Computed values

Hg2STe2Zn (Cm, #8); DFT (PBEsol); bulk elastic modulus: 50 GPa
Al3FeTaZr (R3m, #160); PET-OMat-S (machine-learned potential); bulk elastic modulus: 134 GPa